DFT results

Task: estimate the DFT (r2SCAN) result for BaBr4Cl4Sr3 (I4mm).
Answer: calculated band gap 4.86 eV